Crystal & Symmetry & Method & Magnetic moment [μB per atom] \\
\hline
La2ScTiO6 & P21/c & r2SCAN+U & 0.10 \\
Sc6CuIn2 & P-62m & DFT (r2SCAN) & 0.44 \\
Zr3Cr2Ga6 & Pmmn, #59 & DFT (r2SCAN) & 0.00 \\
CrRh4Zn3 & P4/mmm, #123 & DFT (r2SCAN) & 0.00 \\
Sr2MnPd3Sn4 & P-4m2 & DFT (r2SCAN) & 0.00 \\
Ce2PdGa12 & P4/nbm, #125 & DFT (r2SCAN) & 0.00 \\
HfRh2Au & P4/mmm & DFT (r2SCAN) & 0.10 \\
MgZr3Mn2 & P4/mmm, #123 & DFT (r2SCAN) & 0.87 \\
Rb3AsCl7 & P4/mbm, #127 & r2SCAN+rVV10 & 0.00 \\
Sc8Ni2Al & C2/m, #12 & DFT (r2SCAN) & 0.00 \\
YNi4Rh & Cmmm, #65 & DFT (r2SCAN) & 0.36 \\
Li3Ni2RuO6 & C2/m, #12 & r2SCAN+U & 0.00 \\
Rb2CuICl3 & Aea2, #41 & r2SCAN+rVV10 & 0.00 \\
Sc3Co & Pnma, #62 & DFT (r2SCAN) & 0.00 \\
Co4Ni3Pd & C2/m & DFT (r2SCAN) & 1.26 \\
K2TaWO6 & Fm-3m, #225 & r2SCAN+U & 0.00 \\
Ni2RhPd & P4/mmm, #123 & DFT (r2SCAN) & 0.77 \\
La5SnSi2 & I4/mcm, #140 & DFT (r2SCAN) & 0.14 \\
Rb2Ce2HfS6 & C2/m, #12 & r2SCAN+rVV10 & 0.18 \\
Ti4Co5Al & P4/mmm, #123 & DFT (r2SCAN) & 0.39 \\
Gd3MgO & Pm-3m, #221 & DFT (r2SCAN) & 0.00 \\
Sc5Ga3 & C2/m & DFT (r2SCAN) & 0.04 \\
MnSnGeO6 & P42nm & r2SCAN+U & 0.33 \\
Y5Al2Bi2 & Cmce, #64 & r2SCAN+rVV10 & 0.10 \\